MS-PBEl gives Zr2AuCu in #65 a volume of 18.4 Å³/atom.
r²SCAN-L gives CaGe in #63 a volume of 24.4 Å³/atom.